Calculated properties

Within HSE06 on r2SCAN geometries, a Zn atom (bonded to 4 O; 3.62 Å from the defect) at an O vacancy holding one H (charge +1; as H on metal; the missing O was bonded to 2 In and 1 Zn; nearest metals In at 2.0 Å, In at 2.1 Å, Zn at 2.2 Å, Zn at 3.1 Å and Ga at 3.2 Å) in InGaZnO₄ (amorphous, low density, 5.24 g/cm³) (remark: such values missed their lab check; a learned potential made the glass) is found to have a quadrupole coupling C_Q of ⁶⁷Zn of 24.8 MHz.
Within B2GP-PLYP-D3(BJ)//ωB97X-D3(BJ), the gas-phase dissociative electron attachment e⁻ + Ru(CO)(PMe3) → Ru(PMe3)⁻ + CO (remark: not checked against measurements; a ground state's spin is unsure) is found to have a thermochemical threshold energy at 0 K of 2.33 eV.
polar orthorhombic ZrO₂ with both Sn substitution (6.25% of cation sites) and uncompensated O-site vacancies (3.12% of O sites) (cell and ions relaxed to zero stress, single Zr₃₀Sn₂O₆₂ SQS cell) was studied in r²SCAN (remark: not checked against measurements), where its mean static permittivity (at fixed strain) equals 26.8, its mean optical permittivity equals 5.20, its static permittivity along the long axis a (at fixed strain) equals 22.7, its static permittivity along b (at fixed strain) equals 28.3 and its static permittivity along the polar axis c (at fixed strain) equals 29.3.
N_O in amorphous In-Ga-Zn-O (In:Ga:Zn = 3:1:2) (oxygen position formerly bound to gallium (1.95 Å) and indium (2.08, 2.19, 2.27 Å), electron chemical potential at the CBM, atomic references ½N₂ and ½O₂) was studied in HISS (remark: a learned potential made the glass; not checked against measurements, and a related check on crystals missed; one site in one model), where its formation energy (charge +1) equals 5.22 eV and its formation energy (charge -1) equals 3.31 eV.
the Σ9 (114)[1-10] symmetric tilt grain boundary in bcc W was studied in PBEsol (remark: the same calculation in r2SCAN missed its lab check), where its grain boundary energy equals 2.543 J/m².
The reaction As-As + H2O → As-OH + H-As of one molecule with one As-As bond in amorphous phase of As₂Se₃ (at one 2.57 Å bond picked as typical, with the attacked As bonded to 2 Se and 1 As, and the leaving As to 2 Se and 1 As at angles of 96° and 97° to the bond) was studied in r2SCAN+rVV10 (remark: this method missed its lab check on reaction energies; a learned potential made the glass), where its reaction energy (from the free gas and the empty glass, negative if favourable) equals 0.71 eV.
Within r²SCAN, the O vacancy complexed with a Cl substitutional on O (V_O–Cl_O) in monoclinic ZrO₂ [#14] (lowest-energy configuration for each charge state) (remark: the supercell may bias an open shell's anisotropy; not checked against measurements) is found to have a lowest principal value of the elastic dipole (positive if it expands the crystal) (charge +2, Fermi level at the valence band top) of -0.9 eV, a middle principal value of the elastic dipole (positive if it expands the crystal) (charge +2, Fermi level at the valence band top) of 4.6 eV and a highest principal value of the elastic dipole (positive if it expands the crystal) (charge +2, Fermi level at the valence band top) of 14.6 eV.
Within r²SCAN, layered hexagonal AlN, held flat (in-plane lattice fixed to that of wurtzite (0001) at -3% biaxial strain) (remark: not checked against measurements) is found to have a lattice constant a of 3.014 Å and a lattice constant c of 4.594 Å.